Computed values

- bare tetragonal SrTiO3(001), SrO-ended, ordered monolayer of the carboxylic acid C5H10O2 (R-COOH → RCOO* + H*, R = butyl, H* on a surface anion), 3.3 × 10¹⁴ molecules/cm², 1 per cell: rev-vdW-DF2 (remark: this kind of calculation missed its lab check) monolayer thickness (from the uncoated surface's top atom to the molecules', not counting H) 4.8 Å
- bare Cu2O(111), ordered monolayer of the carboxylic acid C5H10O2 (R-COOH → RCOO* + H*, R = butyl, H* on a surface anion), 4.84 molecules per nm², 3 per cell: rev-vdW-DF2 (remark: this kind of calculation missed its lab check; a non-stoichiometric surface may be more stable; not every molecule is bonded to the surface; protons moved, so the layer isn't quite the equation's product; includes a rearrangement of the surface) monolayer thickness (from the uncoated surface's top atom to the molecules', not counting H) 6.3 Å
- clean Pt(111), ordered monolayer of the carboxylic acid C12H25NO2 (R-COOH → RCOO* + ½ H2, R = 11-aminoundecyl), 3.75 × 10¹⁴ molecules/cm², 1 per cell: rev-vdW-DF2 (remark: this kind of calculation missed its lab check) monolayer thickness (from the uncoated surface's top atom to the molecules', not counting H) 12.8 Å
- pristine (-111) facet of monoclinic-phase ZrO2, ordered monolayer of the alcohol C10H5F17O (R-OH → RO* + H*, R = 1H,1H,2H,2H-perfluorodecyl, H* on a surface anion), 2.25 × 10¹⁴ molecules/cm², 1 per cell: rev-vdW-DF2 (remark: this kind of calculation missed its lab check) monolayer thickness (from the uncoated surface's top atom to the molecules', not counting H) 9.3 Å
- adsorbate-free rutile-type GeO2(110), ordered monolayer of the thiol C8H18S (R-SH → RS* + H*, R = octyl, H* on a surface anion), 2.8 × 10¹⁴ molecules/cm², 1 per cell: rev-vdW-DF2 (remark: this kind of calculation missed its lab check; sensitive to the slab's thickness) monolayer thickness (from the uncoated surface's top atom to the molecules', not counting H) 6.7 Å
- clean Ru(0001), ordered monolayer of the carboxylic acid C7HF5O2 (R-COOH → RCOO* + ½ H2, R = pentafluorophenyl), 2.65 × 10¹⁴ molecules/cm², 1 per cell: rev-vdW-DF2 (remark: this kind of calculation missed its lab check) monolayer thickness (from the uncoated surface's top atom to the molecules', not counting H) 8.4 Å
- bare WC(0001), ending in W, ordered monolayer of the carboxylic acid C13H26O2 (R-COOH → RCOO* + ½ H2, R = dodecyl), 5.47 × 10¹⁴ molecules/cm², 2 per cell: rev-vdW-DF2 (remark: this kind of calculation missed its lab check; a carboxylate has bent over, and binds through its carbon too) monolayer thickness (from the uncoated surface's top atom to the molecules', not counting H) 15.8 Å
- (111)-oriented silicon passivated with one hydrogen atom on each topmost atom, ordered monolayer of the alkene C8H3F5 (Si-H* + R-CH=CH2 → Si-CH2CH2R*, R = pentafluorophenyl), 3.91 × 10¹⁴ molecules/cm², 2 per cell: rev-vdW-DF2 (remark: this kind of calculation missed its lab check) monolayer thickness (from the uncoated surface's top atom to the molecules', not counting H) 8.3 Å
- bare W(110), ordered monolayer of C6H6O (R-OH → RO* + ½ H2, R = phenyl), 3.54 molecules per nm², 1 per cell: rev-vdW-DF2 (remark: this kind of calculation missed its lab check) monolayer thickness (from the uncoated surface's top atom to the molecules', not counting H) 4.1 Å
- bare TiC(100), ordered monolayer of the thiol C6H6S (R-SH → RS* + ½ H2, R = phenyl), 3.57 molecules per nm², 1 per cell: rev-vdW-DF2 (remark: this kind of calculation missed its lab check) monolayer thickness (from the uncoated surface's top atom to the molecules', not counting H) 4.9 Å